Simulation summary

- V6Fe7 (space group R-3m), dilute Nb solute: r2SCAN meta-GGA dissolution energy of niobium -0.22 eV, Nb solution enthalpy at saturation -0.15 eV, change in supercell volume due to one Nb atom 3.6 Å^3
- Mg7Zn16BiAs16 (space group C2/m): B3LYP formation energy from the elements -0.35 eV per atom